Computed values

GaN, pair made of a lithium dopant on a gallium site and a scandium dopant on a gallium site (Li_Ga–Sc_Ga), charge -1, spin 1/2, about C1 symmetry, nucleus: Ga with 4 N at 1.93 to 1.95 Å, 1.94 Å from the atom with the most spin, the lower in isotropic coupling's size of 2 such; r2SCAN on HSE06 geometries; quadrupole coupling eQVzz/h of ⁶⁹Ga 12.7 MHz; net spin on the atom (in its Voronoi cell) -0.007 electrons